With r2SCAN-D4//PBE0-D3(BJ), we obtain for the gas-phase reaction SiMe3 → SiMe2 + Me a bond dissociation enthalpy (BDE) at 298 K of 278.5 kJ mol⁻¹. With PBE0-D3(BJ), we obtain for the gas-phase reaction MoCl5(PH3) → MoCl5 + PH3 (remark: this method missed its lab check) a bond dissociation enthalpy (BDE) at 298 K of 68.1 kJ mol⁻¹ and a molar reaction entropy Δ_rS_m at 298 K and 1 bar of 130 J/(mol K). Calculations on the gas-phase reaction RhCp(CO)(PMe3) → RhCp(PMe3) + CO with PBE0-D3(BJ) (remark: not checked against measurements; a ground state's spin is unsure) yield a bond dissociation enthalpy (BDE) at 298 K of 259.8 kJ mol⁻¹ and a molar reaction entropy Δ_rS_m at 298 K and 1 bar of 172 J/(mol K). Calculations on the gas-phase reaction GaH2(OtBu) → GaH(OtBu) + H with ωB97M(2)//PBE0-D3(BJ) (remark: not checked against measurements) yield a bond dissociation enthalpy (BDE) at 298 K of 331.3 kJ mol⁻¹. With ωB97M(2)//PBE0-D3(BJ), we obtain for the gas-phase reaction AlCl2(NH2) → AlCl(NH2) + Cl (remark: not checked against measurements) a bond dissociation enthalpy (BDE) at 298 K of 493.4 kJ mol⁻¹. Calculations on the gas-phase reaction AsMe2 → AsMe + Me with ωB97M(2)//PBE0-D3(BJ) yield a bond dissociation enthalpy (BDE) at 298 K of 255.6 kJ mol⁻¹. Calculations on the gas-phase reaction NbCl4(OH) → NbCl4 + OH with ωB97M(2)//PBE0-D3(BJ) (remark: not checked against measurements) yield a bond dissociation enthalpy (BDE) at 298 K of 349.4 kJ mol⁻¹. Calculations on the gas-phase reaction Cu(C5Me5) → Cu + C5Me5 with ωB97M(2)//PBE0-D3(BJ) (remark: not checked against measurements) yield a bond dissociation enthalpy (BDE) at 298 K of 212.0 kJ mol⁻¹. Calculations on the gas-phase reaction TaMe4 → TaMe3 + Me with ωB97M(2)//PBE0-D3(BJ) (remark: a ground state's spin is unsure) yield a bond dissociation enthalpy (BDE) at 298 K of 303.0 kJ mol⁻¹. Calculations on the gas-phase reaction Pb(OMe)2 → Pb(OMe) + OMe with PBE0-D3(BJ) (remark: not checked against measurements) yield a bond dissociation enthalpy (BDE) at 298 K of 254.2 kJ mol⁻¹ and a molar reaction entropy Δ_rS_m at 298 K and 1 bar of 157 J/(mol K). With PBE0-D3(BJ), we obtain for the gas-phase reaction InH2Br → InH2 + Br (remark: not checked against measurements) a bond dissociation enthalpy (BDE) at 298 K of 356.3 kJ mol⁻¹ and a molar reaction entropy Δ_rS_m at 298 K and 1 bar of 122 J/(mol K). Calculations on the gas-phase reaction TePh2 → TePh + Ph with ωB97M-V//PBE0-D3(BJ) (remark: not checked against measurements) yield a bond dissociation enthalpy (BDE) at 298 K of 262.6 kJ mol⁻¹, a reaction Gibbs free energy at 298 K and 1 bar of 211 kJ mol⁻¹, a reaction Gibbs free energy at 500 K and 1 bar of 173 kJ mol⁻¹ and a reaction Gibbs free energy at 700 K and 1 bar of 136 kJ mol⁻¹. With r2SCAN-D4//PBE0-D3(BJ), we obtain for the gas-phase reaction BHEt2 → BEt2 + H (remark: not checked against measurements) a bond dissociation enthalpy (BDE) at 298 K of 411.9 kJ mol⁻¹. With ωB97M-V//PBE0-D3(BJ), we obtain for the gas-phase reaction B(NHMe)3 → B(NHMe)2 + NHMe (remark: not checked against measurements) a bond dissociation enthalpy (BDE) at 298 K of 499.7 kJ mol⁻¹, a reaction Gibbs free energy at 298 K and 1 bar of 442 kJ mol⁻¹, a reaction Gibbs free energy at 500 K and 1 bar of 403 kJ mol⁻¹ and a reaction Gibbs free energy at 700 K and 1 bar of 364 kJ mol⁻¹. Calculations on the gas-phase reaction AuMe3(C2H4) → AuMe3 + C2H4 with ωB97M(2)//PBE0-D3(BJ) (remark: this method missed its lab check) yield a bond dissociation enthalpy (BDE) at 298 K of 86.3 kJ mol⁻¹. With ωB97M(2)//PBE0-D3(BJ), we obtain for the gas-phase reaction InH2(SMe) → InH2 + SMe (remark: not checked against measurements) a bond dissociation enthalpy (BDE) at 298 K of 306.5 kJ mol⁻¹. Calculations on the gas-phase reaction Si(iPr)F3 → SiF3 + iPr with r2SCAN-D4//PBE0-D3(BJ) yield a bond dissociation enthalpy (BDE) at 298 K of 356.7 kJ mol⁻¹. Calculations on the gas-phase reaction As(iPr)3 → As(iPr)2 + iPr with PBE0-D3(BJ) yield a bond dissociation enthalpy (BDE) at 298 K of 230.5 kJ mol⁻¹ and a molar reaction entropy Δ_rS_m at 298 K and 1 bar of 209 J/(mol K). With ωB97M-V//PBE0-D3(BJ), we obtain for the gas-phase reaction ZrCl3(NHMe) → ZrCl3 + NHMe (remark: not checked against measurements) a bond dissociation enthalpy (BDE) at 298 K of 389.6 kJ mol⁻¹, a reaction Gibbs free energy at 298 K and 1 bar of 341 kJ mol⁻¹, a reaction Gibbs free energy at 500 K and 1 bar of 306 kJ mol⁻¹ and a reaction Gibbs free energy at 700 K and 1 bar of 272 kJ mol⁻¹. With r2SCAN-D4//PBE0-D3(BJ), we obtain for the gas-phase reaction Ti(OMe)3(OtBu) → Ti(OMe)2(OtBu) + OMe (remark: not checked against measurements) a bond dissociation enthalpy (BDE) at 298 K of 394.3 kJ mol⁻¹. With r2SCAN-D4//PBE0-D3(BJ), we obtain for the gas-phase reaction Ru(CO)4(PF3) → Ru(CO)4 + PF3 (remark: this method missed its lab check) a bond dissociation enthalpy (BDE) at 298 K of 149.9 kJ mol⁻¹. Calculations on the gas-phase reaction MgCp(SMe) → MgCp + SMe with r2SCAN-D4//PBE0-D3(BJ) (remark: not checked against measurements) yield a bond dissociation enthalpy (BDE) at 298 K of 301.8 kJ mol⁻¹. With CCSD(T)//PBE0-D3(BJ), we obtain for the gas-phase reaction ZrEt(NMe2)3 → ZrEt(NMe2)2 + NMe2 (remark: not checked against measurements) a bond dissociation enthalpy (BDE) at 298 K of 385.5 kJ mol⁻¹. Calculations on the gas-phase reaction AlMe3(NH2Me) → AlMe3 + MeNH2 with r2SCAN-D4//PBE0-D3(BJ) (remark: this method missed its lab check) yield a bond dissociation enthalpy (BDE) at 298 K of 112.8 kJ mol⁻¹. Calculations on the gas-phase reaction CuCp(NH3) → CuCp + NH3 with CCSD(T)//PBE0-D3(BJ) yield a bond dissociation enthalpy (BDE) at 298 K of 158.0 kJ mol⁻¹. Calculations on the gas-phase reaction CuH → Cu + H with r2SCAN-D4//PBE0-D3(BJ) (remark: not checked against measurements) yield a bond dissociation enthalpy (BDE) at 298 K of 278.2 kJ mol⁻¹. Calculations on the gas-phase reaction AlH2(OH) → AlH(OH) + H with CCSD(T)//PBE0-D3(BJ) (remark: not checked against measurements) yield a bond dissociation enthalpy (BDE) at 298 K of 355.2 kJ mol⁻¹. Calculations on the gas-phase reaction Zn(iBu)Cl → ZnCl + iBu with CCSD(T)//PBE0-D3(BJ) (remark: the same calculation in ωB97M-V missed its lab check) yield a bond dissociation enthalpy (BDE) at 298 K of 320.3 kJ mol⁻¹. Calculations on the gas-phase reaction IrBr4 → IrBr3 + Br with r2SCAN-D4//PBE0-D3(BJ) (remark: not checked against measurements; a ground state's spin is unsure) yield a bond dissociation enthalpy (BDE) at 298 K of 201.9 kJ mol⁻¹. Calculations on the gas-phase reaction La(NMe2)3 → La(NMe2)2 + NMe2 with ωB97M-V//PBE0-D3(BJ) (remark: not checked against measurements) yield a bond dissociation enthalpy (BDE) at 298 K of 336.9 kJ mol⁻¹, a reaction Gibbs free energy at 298 K and 1 bar of 282 kJ mol⁻¹, a reaction Gibbs free energy at 500 K and 1 bar of 243 kJ mol⁻¹ and a reaction Gibbs free energy at 700 K and 1 bar of 204 kJ mol⁻¹. Calculations on the gas-phase reaction SiHMe3 → SiHMe2 + Me with ωB97M(2)//PBE0-D3(BJ) yield a bond dissociation enthalpy (BDE) at 298 K of 388.8 kJ mol⁻¹. With ωB97M-V//PBE0-D3(BJ), we obtain for the gas-phase reaction MnCl(CO)5 → Mn(CO)5 + Cl a bond dissociation enthalpy (BDE) at 298 K of 327.9 kJ mol⁻¹, a reaction Gibbs free energy at 298 K and 1 bar of 287 kJ mol⁻¹, a reaction Gibbs free energy at 500 K and 1 bar of 258 kJ mol⁻¹ and a reaction Gibbs free energy at 700 K and 1 bar of 229 kJ mol⁻¹.